Simulation summary

Formula & Space group & System & Method & Lowering of the step energy by relaxation (per period) [meV] & Number of missing neighbours per period (within 3.41 Å, beyond the terraces') & Step period [Å] & Step height [Å] \\
\hline
titanium & P63/mmc & alternating A- and B-type close-packed steps on the (0001) surface, unreconstructed, one layer high, from the vicinal (0 1 -1 11) surface with terraces 13.8 Å wide, mean of two alternating steps & PBEsol & 68 & 2 & 2.90 & 2.30 \\